BaFeTeO6 in P312, trigonal by hybrid DFT (HSE06) => formation enthalpy -1.68 eV atom⁻¹
MgPb3Se3Te in Pmm2, orthorhombic by hybrid DFT (HSE06) (remark: doubtful: it includes the strain energy of another functional's geometry) => formation enthalpy -0.70 eV atom⁻¹
ordered CdSe0.125Te0.875 in Fmm2, orthorhombic by MACE-MPA-0 (machine-learned potential) => formation enthalpy -0.51 eV atom⁻¹
KNaLiCu3P2 in R3m by PET-MAD-S 1.6+D3(BJ) (machine-learned potential) => formation enthalpy -0.43 eV atom⁻¹
intermetallic LaY2Ni4Zn2 in C2/m, monoclinic by MACE-MPA-0 (machine-learned potential) => formation enthalpy -0.44 eV atom⁻¹
Hg2SnSiP4 in Aem2, orthorhombic by DFT (r2SCAN) => formation enthalpy -0.03 eV atom⁻¹
BiBr2I in C2/m, monoclinic by DFT (LDA) (remark: doubtful: it includes the strain energy of another functional's geometry) => formation enthalpy -0.94 eV atom⁻¹
intermetallic NbMn8Co3 in P3m1, trigonal by N12 => formation enthalpy 0.02 eV atom⁻¹
intermetallic MnIr3Al2 in P4/mmm, tetragonal by DFT (LDA) (remark: not the ground state; doubtful: it includes the strain energy of another functional's geometry) => formation enthalpy -0.56 eV atom⁻¹
Mg5Zn2Se3Te4 in R3m, rhombohedral by hybrid DFT (HSE06) => formation enthalpy -1.05 eV atom⁻¹
intermetallic LaPdAl in P-6m2, hexagonal by AM05 => formation enthalpy -0.66 eV atom⁻¹
cobalt germanide (CoGe2) in I4/mcm, tetragonal by DFT (r2SCAN) => formation enthalpy 0.05 eV atom⁻¹